1. SrAuScTe$_3$ in Pnma: r2SCAN+rVV10 energy offset between the first and second valence bands 0.07 eV
2. NaSn$_2$(AsO$_4$)$_3$ in R$\bar{3}$c: DFT (r2SCAN) energy offset between the first and second valence bands 0.03 eV
3. BiCuS3 in Pnma: DFT (r2SCAN) energy offset between the first and second valence bands 0.27 eV
4. TeSe$_2$O$_6$ in R3: r2SCAN+rVV10 energy offset between the first and second valence bands 1.97 eV